compound; space group; system; method; remark; result
ZrTiSn2Se8; No. 156; -; r2SCAN+D3(BJ)-ATM; -; "calculated maximum gap around the Fermi energy 0.372 eV; calculated gap between the highest occupied and lowest unoccupied levels 0.372 eV"
Fe2Pd8Al; No. 12; -; EAM (force field); without LO-TO splitting; highest-frequency Γ mode without LO–TO splitting 283 cm⁻¹
CsK2OsO4; I-4m2; (100) surface, 6.4 Å film; PBEsol; -; magnetization M 0.1 μB per atom
L12 FePt3; Pm-3m; Li substituting for Pt, 1 in 24; PBEsol; not the ground state; "a-axis lattice constant 3.848 Å; average distance from the dopant site to its 12 nearest neighbors 2.690 Å; volumetric strain based on volume per atom -0.768 %"
Y2AgNi3Ge4; No. 21; substitutional Si on the Ge site (SiGe) (site 2 of 3), substituted fraction x = 1/12; vdW-DF-C09; -; near-Fermi-level density of states (DOS, window half-width ≈ 0.4 eV) 0.473 states/eV per atom
MgAgF4; No. 14; neutral O interstitial (O_{i}), 24-atom simulation cell, with respect to the elemental phases; HSE06; doubtful: it includes the strain energy of another functional's geometry; formation enthalpy 2.4 eV
LaGe3; No. 166; substitutional Si on the Ge site (SiGe) (12-fold site), 11.1% Si doping; HSE06; -; near-Fermi-level density of states (DOS, window half-width ≈ 0.4 eV) 0.345 states/eV per atom
Ti4TaV3C4; No. 160; substitutional Mg on the Ti site (Mg_{Ti}) (site 2 of 2), substituted fraction x = 1/8; AM05; doubtful: it includes the strain energy of another functional's geometry; ΔE_sub 1.9 eV
SrIn8(100); No. 139; 9.8 Å slab; BEEF-vdW; doubtful: it includes the strain energy of another functional's geometry; specific surface energy 0.4 J/m²
Ba2CuP2O8(001); No. 12; 6.6 Å slab; r2SCAN; not the ground state; specific surface energy 0.4 J/m²
MoFe2Pt3; No. 123; -; PBEsol+SOC; -; "near-Fermi-level density of states (DOS, window half-width ≈ 0.2 eV) 0.697 states/eV per atom; max. atomic spin moment m_s 2.863 Bohr magnetons; largest single-atom μ_orb (magnitude) 0.073 Bohr magnetons"
YInSe2; No. 160; -; HSE06; -; E_f -1.5 eV atom⁻¹
TiSiNbGe3; C2; (100) surface, 8.6 Å film; mBEEF; -; electron work function 4.5 eV
LaRh2Si2N; No. 139; substitutional F on the N site (FN), substituted fraction x = 1/5; PBEsol; -; near-Fermi-level density of states (DOS, window half-width ≈ 0.4 eV) 0.363 states/eV per atom
Zr2N(10-10); No. 164; 11.3 Å slab; r2SCAN; -; electron work function 3.2 eV
HSbS2; P-1; -; r2SCAN; -; "calculated maximum gap around the Fermi energy 1.519 eV; calculated gap between the highest occupied and lowest unoccupied levels 1.519 eV"
Ga2Al5As4Sb3; R3m; neutral Sb vacancy (site 3 of 3), 42-atom cell, from the pure elements; PBEsol; doubtful: it relaxed to a cell whose proportions differ from the given one's by over 8%; formation enthalpy 2.6 eV
Pb7S3Se4; No. 12; substitutional P on the S site (PS) (site 1 of 2), substituted fraction x = 1/9; revTPSS; doubtful: it includes the strain energy of another functional's geometry; ΔE_sub 1.9 eV
Ti3Pd3Ge2Si; P-62m; (10-10) surface, 22.6 Å film; PBEsol; -; near-Fermi-level density of states (DOS, window half-width ≈ 0.2 eV) 0.709 states/eV per atom
SrWO4; P2/c; -; r2SCAN; -; V/N 14 Å3/atom
layered LiNbO2; -; substitutional Mg on the Nb site (MgNb), substituted fraction x = 1/8; PBEsol; doubtful; ΔE_sub 2.0 eV
PdAuAgCu(110); No. 99; 4.0 Å slab; EAM (force field); -; specific surface energy 1.3 J/m²
blue gold (AuIn2); -; substitutional vanadium on the Au site, substituted fraction x = 1/8; r2SCAN; -; ΔE_sub 1.8 eV
Al3GaP2As2; No. 139; -; HSE06; -; near-Fermi-level density of states (DOS, window half-width ≈ 0.4 eV) 0.323 states/eV per atom